First-principles data

compound; case; method; remark; result
amorphous Ga-Zn oxide (Ga:Zn = 5:1); Ga atom (bonded to 4 O at 1.81 to 1.87 Å) (the 3rd highest in coupling of 3 such), defect-free, quenched sample 5; DFT (r2SCAN); "such values missed their lab check; a learned potential made the glass"; "quadrupole interaction constant C_Q of the ⁷¹Ga nucleus -15.5 MHz; asymmetry parameter of the nuclear quadrupole interaction 0.61"
In-Ga-O in the amorphous phase (In:Ga at. ratio 1:5); "Ga atom (bonded to 5 O; to 4 O without the defect; 3.56 Å from the defect) at an O vacancy (charge +2; the missing O was bonded to 1 In and 2 Ga; nearest metals In at 2.3 Å, Ga at 2.5 Å, Ga at 2.9 Å, Ga at 3.1 Å and Ga at 3.3 Å)"; DFT (r2SCAN); "such values missed their lab check; a learned potential made the glass; includes a lasting rearrangement of the glass"; "quadrupole interaction constant C_Q of the ⁷¹Ga nucleus 17.8 MHz; asymmetry parameter of the nuclear quadrupole interaction 0.67"
amorphous Ga2O3; "Ga atom (bonded to 5 O; 3.47 Å from the defect) at interstitial H (charge -1; as a hydroxyl; nearest metals Ga at 2.5 Å, Ga at 2.5 Å, Ga at 2.7 Å, Ga at 2.9 Å and Ga at 3.1 Å)"; LAK on r2SCAN geometries; "such values missed their lab check; a learned potential made the glass; metals trap two of the electrons"; quadrupole interaction constant C_Q of the ⁷¹Ga nucleus 27.6 MHz